Q: What does rev-vdW-DF2 give for the band of the Al-O stretch of OH bonded to Al and Hf (mixed with the Hf-O stretch of OH bonded to Al and Hf; Hf-O stretch of OH bonded to Hf and Si; one mode per cell) at the reacting site after the step Hf-O-H* + AlMe3 → Hf-O-AlMe2* + CH4 (earlier: HfCl4 binds at O-H and loses Cl as HCl, then H2O replaces the grafted group's Cl with OH, releasing HCl (three times)) on (101)-oriented alpha-cristobalite SiO2 with 4.9 Q3 Si-OH surface sites per nm² (1.6 nm² cell) (remark: not checked against measurements; the product may have lower forms; less sure, as it couples to atoms that were held)?
A: The surface-normal component of the infrared intensity per cell is 4.2 km/mol.

Task: estimate the PBEsol on HSE06 geometries result for the Mg_B–C_N pair in BN [F-43m, cubic] (charge +1, spin 1/2, about C1 symmetry, nucleus: Mg with 3 N at 1.86 to 1.93 Å and 1 C at 1.92 Å, part of the defect, 1.93 Å from the atom with the most spin) (remark: probably depends on the cell's size).
Answer: C_Q(²⁵Mg) 10.4 MHz and integrated spin magnetization in the atom's Voronoi volume 0.017 electrons

Task: estimate the HSE06 on r²SCAN geometries result for a Zn atom (bonded to 4 O; 2.51 Å from the defect) at interstitial H (charge +1; as a hydroxyl; nearest metals Zn at 2.5 Å, Zn at 2.5 Å, In at 2.7 Å, In at 2.7 Å and In at 2.7 Å) in a-InGaZnO (In:Ga:Zn = 1:1:2) (remark: such values missed their lab check; a learned potential made the glass; includes a lasting rearrangement of the glass).
Answer: ⁶⁷Zn NMR quadrupolar coupling parameter C_Q -32.4 MHz

Q: What does r²SCAN ΔSCF give for Sc on Hf's site next to Sr on Hf's site in HfZrO4 [Pc] (polar orthorhombic phase, Hf and Zr in alternate (001) planes, charge -1, atom: Sr with 8 O at 2.34 to 2.92 Å, part of the defect) (remark: such values missed their lab check, which had only other elements)?
A: The Sr 3d core-level shift with respect to Sr_Hf in the -2 charge state is 1.15 eV, the initial-state contribution to the Sr 3d core-level shift relative to substitutional Sr on the Hf site in charge state -2 is 1.13 eV and the final-state screening term in ΔE_B(Sr 3d) relative to Sr_Hf(q = -2) is 0.02 eV.

Q: What does harmonic transition-state theory on optB88-vdW//rev-vdW-DF2 give for the reaction Ru(Me-amd)2(CO)2* + O* → Ru(CH3NC(CH3)NCH2)(Me-amd)(CO)2* + OH* on Ru(0001) precovered with 7.5 O per nm² (1.59 nm² cell, Me-amd: N,N'-dimethylacetamidinate) (remark: the same calculation in rev-vdW-DF2 missed its lab check on clean surfaces' barriers; may be too fast, as any rise to the separated fragments isn't counted)?
A: The log10 of the forward rate coefficient in s⁻¹ per surface site at 200 °C, for unit coverages of the reactants is -4.3, the log10 of the forward rate coefficient in s⁻¹ per surface site at 300 °C, for unit coverages of the reactants is -1.4 and the log10 of the forward rate coefficient in s⁻¹ per surface site at 400 °C, for unit coverages of the reactants is 0.7.

Task: estimate the DFT-r2SCAN result for silver at the coincidence-lattice interface of molybdenum (110) with the (0001) face of β-phase Si3N4 (one solute atom per 1.05 nm², matched at 15:2 surface cells, rotated by 19.5°, Si3N4 strained by 3.6% and 1.5%) (remark: not checked against measurements; an idealized interface, with no sites tried inside the Si3N4; the fracture surfaces are metastable).
Answer: free-surface segregation energy of a solute from a substitutional site in bulk Mo to the Mo fracture surface (negative if bound) -1.92 eV

Q: What does harmonic transition-state theory on RPBE//rev-vdW-DF2 give for the reaction Rh(MeCp)(chd)* → Rh(chd)* + (MeCp)* on Rh(211) precovered with 7.3 CO per nm² (1.78 nm² cell, chd: 1,3-cyclohexadiene) (remark: may be too fast, as any rise to the separated fragments isn't counted; the reactant is unbound in this method, so this means little)?
A: The log10 k_fwd (s⁻¹) at 200 °C is -3.2, the log10 k_fwd (s⁻¹) at 300 °C is -0.5 and the log10 k_fwd (s⁻¹) at 400 °C is 1.5.

Task: estimate the r²SCAN ΔSCF on r²SCAN+rVV10 geometries result for an N atom (in C4H13N2OZr; bonded to 2 C and Zr) of the adsorbed product of the step O-Zr(NMe2)3* + H2O → O-Zr(NMe2)2(OH)* + HNMe2 (earlier: Zr(NMe2)4 binds at O-H and loses NMe2 as HNMe2) on a-InGaZnO4 (6.9 OH/nm²) (coverage 0.86 per nm²) (remark: its lab check passed, but had no case like this; one small patch, and a learned potential made the glass; the surface is metastable, as it has a lower form; the product may have lower forms).
Answer: N 1s BE (vs. E_vac of the adsorbate-free surface, one-point calibration to experiment) 402.55 eV